According to LDA, MgAgB2 (P-6m2) (at 6 GPa) has an electronic DOS in a window of about ±0.2 eV centered on the Fermi energy of 0.290 states/eV per atom and a Fermi velocity averaged over the Fermi surface of 7.678 10⁵ m/s.
At the r2SCAN level, Li4BaMgSi2 (Pmm2) (-3.6% biaxial strain in the (100) plane) (remark: doubtful) shows an electronic DOS in a window of about ±0.2 eV centered on the Fermi energy of 0.099 states/eV per atom.
At the LDA level, MoVS2Se2 (P3m1) shows an electronic DOS in a window of about ±0.2 eV centered on the Fermi energy of 0.546 states/eV per atom, a spin polarization around the Fermi energy of -6.13 % and a maximum atom-resolved spin moment of 0.146 μ_B.
At the PBE level, TaWO4 (P-6m2) shows an electronic DOS in a window of about ±0.2 eV centered on the Fermi energy of 0.489 states/eV per atom.